When Co₄VTiTa₆ (space group Amm2, orthorhombic) is calculated with PET-OMat-S (machine-learned potential), the VRH shear modulus G is 59.99 GPa, the Young's modulus E in the Hill approximation is 163.9 GPa, the highest Γ-point phonon frequency of the simulation cell is 314.7 cm^-1, the energy of mixing ΔE_mix (reference states: Ta₃TiCo₂ and Ta₃VCo₂, both in space group Fmm2) is -0.815 meV per atom, the Poisson's ratio (Voigt–Reuss–Hill average) is 0.366 and the v_L (polycrystal) is 4.670 km/s.

When VMoB₄ (space group P6/mmm, hexagonal) is calculated with PET-MAD-S 1.6 (machine-learned potential), the VRH shear modulus G is 175.2 GPa, the Young's modulus E in the Hill approximation is 415.0 GPa, the elastic modulus C11 is 506.4 GPa, the elastic modulus C12 is 125.6 GPa, the elastic modulus C13 is 97.61 GPa and the elastic modulus C33 is 351.6 GPa.